Calculated properties

Within harmonic transition-state theory on RPBE//rev-vdW-DF2, the reaction Ru(EtCp)* + O* → Ru(cyclo[C(CHCH3)CHCHCHCH])* + OH* on Ru(0001) (remark: the barrier may be too low, as DFT didn't follow the whole path) is found to have a log10 k_fwd (s⁻¹ per site, unit coverages) at 200 °C of -3.2, a log10 k_fwd (s⁻¹ per site, unit coverages) at 300 °C of -0.5, a log10 k_fwd (s⁻¹ per site, unit coverages) at 400 °C of 1.4 and a log10 of the reverse reaction rate per site in s⁻¹ at unit coverages and 300 °C of 13.1.